{"compound": "VNiPt2", "space_group": "P4/mmm", "method": "r2SCAN + spin-orbit coupling", "orbital moment μ_L of V for spins parallel to the c axis [μ_B]": -0.016, "orbital moment μ_L of Ni for spins parallel to the c axis [μ_B]": -0.004, "orbital moment μ_L of Pt for spins parallel to the c axis [μ_B]": 0.053, "m_orb(V) for M ∥ a [μ_B]": -0.014, "m_orb(Ni) for M ∥ a [μ_B]": 0.002, "m_orb(Pt) for M ∥ a [μ_B]": 0.050}
{"compound": "Al1 Bi1 Se5 Sr2", "space_group": "Cmc21", "method": "r2SCAN+rVV10", "single-axis rms displacement u_rms (Sr, 0 K) [Å]": 0.047, "single-axis rms displacement u_rms (Bi, 0 K) [Å]": 0.036, "single-axis rms displacement u_rms (Al, 0 K) [Å]": 0.053, "single-axis rms displacement u_rms (Se, 0 K) [Å]": 0.045}
{"compound": "LaCeCu2O2Te2", "space_group": "Pm", "method": "r²SCAN", "volume [Å^3/atom]": 20}
{"compound": "B1 Ba2 Pt6 Si1", "space_group": "R-3m", "method": "r²SCAN", "V_zz(Pt) [×10²¹ V/m²]": -23.4, "Pt-site field-gradient asymmetry parameter": 0.26}
{"compound": "NiAs-type BaO", "system": "vacant O site", "method": "r2SCAN with HSE06 band edges", "remark": "further charges may be stable", "E_em (radiative h⁺ capture, initial charge +1) [eV]": 1.69}
{"compound": "ilmenite MgSnO3", "system": "Gd substitutional on Mg, under the most favorable growth conditions for the defect", "method": "r2SCAN with HSE06 band edges", "remark": "further charges may be stable", "formation energy in the +1 charge state with the Fermi level at the valence band maximum [eV]": -2.16, "formation energy in the 0 charge state with the Fermi level at the valence band maximum [eV]": 2.31}
{"compound": "Pt2 Sr5", "space_group": "C2/c", "method": "r²SCAN", "V_zz(Pt) [×10²¹ V/m²]": 8.96, "Pt-site field-gradient asymmetry parameter": 0.92}
{"compound": "Al1 Fe2 Ga1 Ni2 Ti2", "space_group": "P-4m2", "method": "r2SCAN + spin-orbit coupling", "magnetocrystalline anisotropy constant [MJ/m³]": -0.22, "anisotropy energy E_ani [meV per magnetic atom]": -0.069}
{"compound": "Au1 Mn2 N1", "space_group": "P63/mmc", "system": "gold-197 Mössbauer spectra", "method": "r²SCAN", "ΔE_Q(Au) [mm/s]": -0.77, "V_zz(Au) [×10²¹ V/m²]": -6.50, "Au-site field-gradient asymmetry parameter": 0.88}
{"compound": "Au1 I4 Na1 O12", "space_group": "P21/c", "method": "r²SCAN", "absolute value of eQV_zz/h at the gold nucleus [MHz]": 89.1, "highest ν_NQR(Au) [MHz]": 44.6}
{"compound": "Ir1 Zn11 Zr1", "space_group": "C2/m", "method": "r²SCAN", "absolute value of eQV_zz/h at the iridium nucleus [MHz]": 76.9, "highest ν_NQR(Ir) [MHz]": 44.4}
{"compound": "P2 Pd1", "space_group": "C2/c", "method": "r²SCAN", "hole-polaron mass m_pol [m0]": 0.73}